First-principles data

With r²SCAN+rVV10, we obtain for Mg6SO3Se2 in P1 ((100)-plane biaxial strain: +3%) a calculated E_g of 2.1 eV.
Calculations on IrCoLuGe2 in I-4m2 ((001)-plane biaxial strain: -0.75%) with HSE yield a V/N of 16 Å³ per atom.
With rev-vdW-DF2, we obtain for InIrCa2N in P4/mmm a V/N of 20 Å³ per atom.
With GW (G₀W₀@r²SCAN), we obtain for hexagonal BaBr2 a calculated E_g of 6.1 eV.